Computed values

* hydroxylated α-Al2O3(0001) surface with 15.3 bridging OH groups per nm², loss peak (mostly the O-H stretch of OH bonded to two Al; the higher in wavenumber of 2 such) in the infrared difference spectrum (after less before, reacting groups only, field normal to the surface, 20 cm-1 line width) of the step O-H* + SiH3(NSi2H6) → O-SiH3* + disilazane, computational cell 1.4 nm² in area: r2SCAN+rVV10 (remark: not checked against measurements; the product may have lower forms) IR intensity loss per cell (equivalent single line of the same peak height) 13 km/mol
* amorphous SiO2 with 4.1 OH/nm², loss peak (mostly the symmetric C-H stretch of CH3 bonded to N) in the infrared difference spectrum (after less before, reacting groups only, field normal to the surface, 20 cm-1 line width) of the step O-H* + O-Hf(C5H5)(NMe2)2* → (O)2Hf(C5H5)(NMe2)* + HNMe2 (earlier: HfCp(NMe2)3 binds at O-H and loses NMe2 as HNMe2), computational cell 1.5 nm² in area: r2SCAN+rVV10 (remark: not checked against measurements; one small patch, and a learned potential made the glass; the product may have lower forms) IR intensity loss per cell (equivalent single line of the same peak height) 140 km/mol
* dimerized Si(100) slab (2×1 reconstruction, one terminal H per dimer atom), loss peak (mostly the Si-H stretch of SiH bonded to three Si) in the infrared difference spectrum (after less before, reacting groups only, field normal to the surface, 20 cm-1 line width) of the step Si-H* + HfCp(NMe2)3 → Si-Hf(C5H5)(NMe2)2* + HNMe2, computational cell 1.2 nm² in area: r2SCAN+rVV10 (remark: not checked against measurements; this method's intensities are noisy on Si and Ge, and weak ones by twofold or more; the product may have lower forms) IR intensity loss per cell (equivalent single line of the same peak height) 34 km/mol